Computed values

titanium vanadium boride (TiV2B) (Cmcm) by r2SCAN => cell volume per atom 12.2 Å3/atom
barium titanium sulfide (BaTiS3) (P2_1/m) by r2SCAN+rVV10 => enthalpy of formation -1.94 eV/atom